Computed values

When Bi3TeCl7 in P3m1 is calculated with r2SCAN+rVV10, the electron density of states mass is 0.71 m_e, the effective density of conduction states at 300 K is 1.5e+19 per cm³, the distance to the next conduction band is 0.39 eV, the hole mass is 3.9 m_e, the hole density of states mass is 5.4 m_e and the effective density of valence states at 300 K is 3.2e+20 per cm³.
When C13H14AgClN2O4S2 in P-1, no. 2 is calculated with r2SCAN+rVV10, the electron density of states mass is 5.3 m_e, the effective density of conduction states at 300 K is 3e+20 per cm³, the distance to the next conduction band is 0.00 eV, the hole mass is 10 m_e, the hole density of states mass is 6.3 m_e and the effective density of valence states at 300 K is 3.9e+20 per cm³.
We ran DFT (r2SCAN) on chalcopyrite As2MgSi in I-42d, no. 122 and found that its electron density of states mass is 0.36 m_e, its effective density of conduction states at 300 K is 5.3e+18 per cm³, its distance to the next conduction band is 0.67 eV, its hole mass is 0.41 m_e, its hole density of states mass is 0.41 m_e and its effective density of valence states at 300 K is 6.5e+18 per cm³.
We ran DFT (r2SCAN) on gadolinium aluminum garnet (Al5Gd3O12) and found that its electron density of states mass is 1.9 m_e, its effective density of conduction states at 300 K is 6.8e+19 per cm³, its distance to the next conduction band of its spin is 0.11 eV, its hole mass is 19 m_e, its hole density of states mass is 14 m_e and its effective density of valence states at 300 K is 1.3e+21 per cm³.
When Ca3Ga2O6 in I4/mmm is calculated with DFT (r2SCAN), the electron density of states mass is 0.47 m_e, the effective density of conduction states at 300 K is 8e+18 per cm³, the distance to the next conduction band is 1.74 eV, the hole mass is 1.2 m_e, the hole density of states mass is 2.3 m_e and the effective density of valence states at 300 K is 8.5e+19 per cm³.
We ran r2SCAN+rVV10 on C10H17NO5S in C2, no. 5 and found that its electron density of states mass is 4.4 m_e, its effective density of conduction states at 300 K is 2.3e+20 per cm³, its distance to the next conduction band is 0.02 eV, its hole mass is 3.3 m_e, its hole density of states mass is 4.1 m_e and its effective density of valence states at 300 K is 2.1e+20 per cm³.
When CuFe2Ti3(PO4)6 in P1 is calculated with r2SCAN+U, the electron density of states mass is 8.0 m_e, the effective density of conduction states at 300 K is 5.6e+20 per cm³, the distance to the next conduction band of its spin is 0.38 eV, the distance to the conduction bottom of the other spin is 0.40 eV, the hole density of states mass is 12 m_e and the effective density of valence states at 300 K is 1.1e+21 per cm³.
When Li2CuPdCl6 in P1 is calculated with DFT (r2SCAN), the electron density of states mass is 5.9 m_e, the effective density of conduction states at 300 K is 3.6e+20 per cm³, the distance to the next conduction band of its spin is 0.90 eV, the hole mass is 3.1 m_e, the hole density of states mass is 4.2 m_e and the effective density of valence states at 300 K is 2.2e+20 per cm³.
We ran r2SCAN+rVV10 on Br4Cs2S in I4/mmm, no. 139 and found that its electron density of states mass is 3.8 m_e, its effective density of conduction states at 300 K is 1.8e+20 per cm³, its distance to the next conduction band is 0.70 eV, its hole mass is 14 m_e, its hole density of states mass is 16 m_e and its effective density of valence states at 300 K is 1.5e+21 per cm³.
We ran r2SCAN+U on F8Na2V3 in C2/m, no. 12 and found that its electron density of states mass is 0.60 m_e, its effective density of conduction states at 300 K is 1.2e+19 per cm³, its distance to the next conduction band of its spin is 0.92 eV, its hole density of states mass is 28 m_e, its effective density of valence states at 300 K is 3.7e+21 per cm³ and its distance to the next valence band of its spin is 0.04 eV.
When Sr2BiAlO6 in P21/c is calculated with DFT (r2SCAN), the electron density of states mass is 0.51 m_e, the effective density of conduction states at 300 K is 9.1e+18 per cm³, the distance to the next conduction band is 1.54 eV, the hole mass is 1.8 m_e, the hole density of states mass is 4.9 m_e and the effective density of valence states at 300 K is 2.7e+20 per cm³.
When O4TaYb in P2/c, no. 13 is calculated with DFT (r2SCAN), the electron density of states mass is 21 m_e, the effective density of conduction states at 300 K is 2.5e+21 per cm³, the distance to the next conduction band of its spin is 0.00 eV, the distance to the conduction bottom of the other spin is 3.37 eV, the hole mass is 6.7 m_e and the hole density of states mass is 4.6 m_e.
When CsCaTbBr6 in P-31c is calculated with r2SCAN+rVV10, the electron density of states mass is 12 m_e, the effective density of conduction states at 300 K is 1.1e+21 per cm³, the distance to the next conduction band is 0.00 eV, the hole mass is 5.2 m_e, the hole density of states mass is 11 m_e and the effective density of valence states at 300 K is 9e+20 per cm³.
We ran DFT (r2SCAN) on SZn in P3m1, no. 156 and found that its electron density of states mass is 0.20 m_e, its effective density of conduction states at 300 K is 2.3e+18 per cm³, its distance to the next conduction band is 0.01 eV, its hole mass is 1.4 m_e, its hole density of states mass is 1.9 m_e and its effective density of valence states at 300 K is 6.8e+19 per cm³. Measurements on SZn (phase not stated) find a hole mass of 0.57 m_e (average weighted mass).
When Fe2Mn3NbO24P6 in P1, no. 1 is calculated with r2SCAN+U, the electron density of states mass is 2.1 m_e, the effective density of conduction states at 300 K is 7.4e+19 per cm³, the distance to the next conduction band of its spin is 0.36 eV, the hole density of states mass is 20 m_e, the effective density of valence states at 300 K is 2.2e+21 per cm³ and the distance to the next valence band of its spin is 0.35 eV.
We ran r2SCAN+rVV10 on FrH4Rb3 in I4/mmm, no. 139 and found that its electron density of states mass is 0.79 m_e, its effective density of conduction states at 300 K is 1.8e+19 per cm³, its distance to the next conduction band is 0.26 eV, its hole mass is 0.84 m_e, its hole density of states mass is 1.3 m_e and its effective density of valence states at 300 K is 3.7e+19 per cm³.